Computed values

[DFT-HSE06] Ca4Mg3H14 in P-62m: theoretical band-gap energy = 4.20 eV
[PBEsol, Reuss's bound at 300 K] Hf6OsSb2 in P-62m: PBEsol-calculated K_Reuss at 300 K = 132 GPa